{"compound": "GeSi3H", "system": "two-dimensional structure, fluorine replacing the outermost hydrogen", "method": "DFT (PBEsol)", "electron affinity [eV]": 6.44}
{"compound": "tetragonal tantalum boride Ta3B2", "space_group": "P4/mbm", "system": "(100) surface plane, slab thickness = 9.3 Å", "method": "r2SCAN meta-GGA", "density of states within about 0.2 eV of the Fermi level [states/eV per atom]": 0.478}
{"compound": "monoclinic hafnium titanium nitride Hf2TiN3", "space_group": "C2/m", "system": "neutral hafnium antisite on the titanium site, 36-site supercell", "method": "r2SCAN meta-GGA", "density of states within about 0.4 eV of the Fermi level [states/eV per atom]": 0.340}
{"compound": "fluorite-type LaH2", "space_group": "Fm-3m", "method": "DFT (PBEsol)", "density of states within about 0.2 eV of the Fermi level [states/eV per atom]": 0.319, "mean Fermi velocity [10⁵ m/s]": 5.061}
{"compound": "alpha-GeTe", "space_group": "R3m", "system": "(11-20) surface plane, slab thickness = 8.5 Å", "method": "HSEsol", "calculated band gap [eV]": 1.00, "measured": "bulk GeTe (R3m): optical gap = 0.5 eV"}
{"compound": "lithium zinc phosphide LiZnP", "system": "(110)-cut slab, ≈14 Å thick, Li → Cu substitution at the outermost Li sites", "method": "DFT (PBE)", "ionization energy [eV]": 4.68}
{"compound": "Ag2TaSbO6", "space_group": "R-3", "method": "DFT (PBE)", "static dielectric constant": 29.6}
{"compound": "Sc4InN5", "space_group": "Immm", "method": "DFT-LDA", "mean electron effective mass [m_e]": 0.30}